Simulation summary

| Formula | Space group | System | Functional | Remark | Result |
|---|---|---|---|---|---|
| Sn4In7Cd4CrAs16 | I-4 | (213)-oriented surface | r2SCAN+rVV10 | - | surface energy 0.81 J/m² |
| BiAl2As | I-42d | (102)-oriented surface | r2SCAN | on (102), next to Al and Bi | barrier to splitting gaseous H2 in r2SCAN 0.833 eV; energy of H2's fragments side by side in r2SCAN 0.28 eV; transition-state energy for splitting H2 in r2SCAN 0.83 eV |